Calculated properties

According to r2SCAN+U and HSE06, monoclinic Sr4LaMn5O13 in Pm (remark: signs depend on the cell's orientation) has a piezoelectric constant e11 of 0.08 C/m², a piezoelectric constant e12 of -0.07 C/m², a piezoelectric constant e13 of 0.12 C/m², a piezoelectric constant e15 of 0.01 C/m², a piezoelectric constant e24 of 0.07 C/m² and a piezoelectric constant e26 of -0.02 C/m².

At the r2SCAN meta-GGA level, orthorhombic CuGa2AsSe2 in Cmc21 (remark: signs depend on the cell's orientation) shows a piezoelectric constant e15 of 0.05 C/m², a piezoelectric constant e24 of 0.19 C/m², a piezoelectric constant e31 of -0.06 C/m², a piezoelectric constant e32 of -0.01 C/m² and a piezoelectric constant e33 of -0.58 C/m².

At the r2SCAN meta-GGA level, monoclinic zinc iodate (Zn(IO3)2) in P21 (remark: signs depend on the cell's orientation) shows a piezoelectric constant e14 of -0.08 C/m², a piezoelectric constant e16 of -0.73 C/m², a piezoelectric constant e21 of -0.73 C/m², a piezoelectric constant e22 of -1.06 C/m², a piezoelectric constant e23 of -0.88 C/m² and a piezoelectric constant e25 of -0.07 C/m².

According to r2SCAN+rVV10 and r2SCAN, orthorhombic Ba2LuInSe5 in Cmc21 (remark: signs depend on the cell's orientation) has a piezoelectric constant e15 of 0.04 C/m², a piezoelectric constant e24 of 0.11 C/m², a piezoelectric constant e31 of 0.02 C/m², a piezoelectric constant e32 of 0.27 C/m² and a piezoelectric constant e33 of 0.10 C/m².

At the r2SCAN meta-GGA level, monoclinic Cu2Ga2TeS3 in C2 (remark: signs depend on the cell's orientation) shows a piezoelectric constant e14 of 0.01 C/m², a piezoelectric constant e16 of 0.01 C/m², a piezoelectric constant e21 of -0.02 C/m², a piezoelectric constant e22 of -0.02 C/m², a piezoelectric constant e23 of -0.06 C/m² and a piezoelectric constant e25 of 0.01 C/m².

According to r2SCAN meta-GGA, cubic CuSc5S8 in F-43m (remark: signs depend on the cell's orientation) has a piezoelectric constant e14 of 0.07 C/m².

According to r2SCAN+U and HSE06, rhombohedral TaV2MoO6 in R3 (remark: signs depend on the cell's orientation) has a piezoelectric constant e11 of 0.20 C/m², a piezoelectric constant e14 of 0.34 C/m², a piezoelectric constant e15 of -0.60 C/m², a piezoelectric constant e22 of 0.07 C/m², a piezoelectric constant e31 of -0.30 C/m² and a piezoelectric constant e33 of -0.50 C/m².

At the r2SCAN+U and HSE06 level, orthorhombic Ti2VO4 in Fdd2 (remark: signs depend on the cell's orientation) shows a piezoelectric constant e15 of 0.10 C/m², a piezoelectric constant e24 of 0.05 C/m², a piezoelectric constant e31 of 0.24 C/m², a piezoelectric constant e32 of 0.17 C/m² and a piezoelectric constant e33 of 0.48 C/m².

According to r2SCAN meta-GGA, monoclinic Cu2SiS3 in Cc (remark: signs depend on the cell's orientation) has a piezoelectric constant e31 of -0.07 C/m², a piezoelectric constant e32 of -0.02 C/m², a piezoelectric constant e33 of -0.12 C/m² and a piezoelectric constant e35 of -0.02 C/m².

At the r2SCAN+U and PBEsol+U level, Bi12MnO20 in C2 (remark: signs depend on the cell's orientation) shows a piezoelectric constant e14 of -0.13 C/m², a piezoelectric constant e16 of -0.92 C/m², a piezoelectric constant e21 of -1.13 C/m², a piezoelectric constant e22 of -0.75 C/m², a piezoelectric constant e23 of 0.91 C/m² and a piezoelectric constant e25 of 0.18 C/m².

At the r2SCAN meta-GGA level, triclinic RuGe4P4 in P1 (remark: signs depend on the cell's orientation) shows a piezoelectric constant e21 of 0.03 C/m², a piezoelectric constant e22 of 0.19 C/m², a piezoelectric constant e23 of 0.08 C/m², a piezoelectric constant e24 of 0.02 C/m², a piezoelectric constant e25 of 0.04 C/m² and a piezoelectric constant e26 of 0.07 C/m².

At the r2SCAN+rVV10 and r2SCAN level, monoclinic molybdenum trioxide (MoO3) in Pc (remark: signs depend on the cell's orientation) shows a piezoelectric constant e31 of -2.58 C/m², a piezoelectric constant e32 of 1.78 C/m², a piezoelectric constant e33 of 2.03 C/m² and a piezoelectric constant e35 of -0.05 C/m².

At the r2SCAN+rVV10 and r2SCAN level, CdSe in P63mc (remark: signs depend on the cell's orientation) shows a piezoelectric constant e15 of -0.14 C/m², a piezoelectric constant e31 of -0.15 C/m² and a piezoelectric constant e33 of 0.29 C/m².

According to r2SCAN+U and HSE06, triclinic Sr4CoMn2O9 in P1 (remark: signs depend on the cell's orientation) has a piezoelectric constant e11 of -0.02 C/m², a piezoelectric constant e12 of 0.00 C/m², a piezoelectric constant e13 of 0.00 C/m², a piezoelectric constant e14 of 0.00 C/m², a piezoelectric constant e15 of -0.01 C/m² and a piezoelectric constant e16 of 0.00 C/m².

According to r2SCAN+U and HSE06, tetragonal LiFe(SeO3)2 in I-42d (remark: signs depend on the cell's orientation) has a piezoelectric constant e14 of -0.16 C/m² and a piezoelectric constant e36 of 0.04 C/m².

At the r2SCAN+rVV10 and r2SCAN level, triclinic InSe3 in P1 (remark: signs depend on the cell's orientation) shows a piezoelectric constant e21 of -0.16 C/m², a piezoelectric constant e22 of 0.07 C/m², a piezoelectric constant e23 of 0.55 C/m², a piezoelectric constant e24 of -0.08 C/m², a piezoelectric constant e25 of 0.09 C/m² and a piezoelectric constant e26 of -0.02 C/m².